RPBE run on Ta self-diffusion along the Σ5 (210)[001] symmetric tilt grain boundary in bcc Ta (remark: the same calculation in r2SCAN missed its lab check) finished: migration barrier of the Ta vacancy (along [001]) = 1.42 eV, migration barrier of the Ta vacancy (along [1-20]) = 0.98 eV, migration barrier of the Ta self-interstitial (along [001]) = 1.56 eV, migration barrier of the Ta self-interstitial (along [1-20]) = 1.37 eV